Computed values

We ran r2SCAN+rVV10//rev-vdW-DF2 on the ligand-elimination step MoCl* + H* → Mo* + HCl* on Mo(111) (remark: the same calculation in rev-vdW-DF2 missed its lab check; freeing the products takes more than this barrier; the saddle is mainly another motion than the bond's breaking; a reactant or product has no intact minimum) and found that its activation barrier with respect to the separately adsorbed reactants is 2.80 eV.